DFT results

ScGaAlN3 (space group Imm2) was studied in GGA-PBE, where its V/N equals 10.0 A^3/atom.
Within GLLB-SC, Zn3SSe2 (space group Cmc21) (-4.5% biaxial strain in the (100) plane) is found to have a me* of 0.15 m0.
Within GGA-PBE, Tb3Cr3Ag (space group Pnma) is found to have a V/N of 21.8 A^3/atom.
Within GGA-PBEsol, Al₃As₃In₂P₂ (space group R3m, no. 160) is found to have a V/N of 23.8 A^3/atom.